Simulation summary

| Formula | Symmetry | Theory | Remark | Conduction-band effective mass [mₑ] |
|---|---|---|---|---|
| WMo2SSe5 | Cm | r2SCAN+D3(BJ) | doubtful | 0.62 |
| SrSnS2 | P2_1/m | vdW-DF2 | - | 0.32 |
| Ge2Sb2S2Te3 | Cm | rev-vdW-DF2 | doubtful | 0.23 |
| Sr3CaZn4O8 | Pm | r2SCAN meta-GGA | - | 0.34 |
| SnZnHg2S4 | P-42m | N12 | - | 0.46 |
| Ti3Pt2NiSi3 | Imm2 | BEEF-vdW | doubtful | 1.57 |
| Sr6ZrO8 | Fm-3m | DFT (PBEsol) | - | 0.65 |
| Fe4Sb4SeS3 | P1 | DFT (PBEsol) | - | 0.91 |
| Ga5P3As2 | Imm2 | DFT-LDA | - | 0.06 |
| HfZrGe2O8 | P-1 | DFT (PBEsol) | - | 0.47 |
| Cd2Hg2ZnS5 | I-4m2 | DFT (PBEsol) | - | 0.06 |
| La2TaNbO8 | Cm | DFT (PBEsol) | - | 1.07 |
| BaSbSe2F | P21/c | HSE06+D3 | doubtful: differences from other cells or methods may come from unequal k-meshes, smearings or other settings | 0.40 |
| Nb3VO10 | Pm | r2SCAN+rVV10 | doubtful | 1.27 |
| Na2PdCl6 | R-3 | r2SCAN+D3(BJ) | - | 1.83 |
| ZrS2 | R-3m | HISS | - | 0.59 |